Simulation summary

Within DFT (r2SCAN), Zr2PdN [R3m] (on the lattice of Ti2PdN) is found to have a density of states within about 0.2 eV of the Fermi level of 0.400 states/eV per atom, a mean Fermi velocity of 4.285 10⁵ m/s, a Drude plasma energy (mean over directions) of 4.053 eV, a Drude plasma energy (in the basal plane) of 4.745 eV, a Drude plasma energy (along c) of 2.060 eV and a resistivity times mean free path, ρλ (mean over directions) of 15.84 10⁻¹⁶ Ω m².

Mo<sub>6</sub>SiZn [Pm-3] was studied in DFT (r2SCAN), where its density of states within about 0.2 eV of the Fermi level equals 0.418 states/eV per atom.